First-principles data

compound	symmetry	system	functional	result
Heusler TiCo$_2$Al	-	Ta$_\text{Co}$ center, 1 in 16	MACE-MPA-0 (machine-learned potential)	energy of substitution 2.82 eV
CuC$_2$N$_3$	Cmcm	-	PET-OMat-S+D3(BJ) (machine-learned potential)	heat of formation 0.26 eV per atom
NbW$_3$Mo$_2$	P4/mmm	-	PBEsol	density of states N(E) averaged over approximately E$_F$ ± 0.4 eV 0.481 states/eV per atom
ScTaCo$_2$Bi$_2$(110) surface	Pmn2$_1$	7.7 Å film	HSE06	theoretical band gap E$_g$ 0.64 eV